{"compound": "MoCu₂Al", "space_group": "P4/mmm", "method": "HSE", "volume [Å³ per atom]": 13.2}
{"compound": "CaF2-type iron disilicide", "method": "MACE-MPA-0 (machine-learned potential)", "elastic Debye temperature [K]": 313.3, "experimental value": "FeSi2 (beta, Cmce): Debye temperature 618 K (from Mössbauer f-factor, 300-850 K, Mössbauer spectroscopy)"}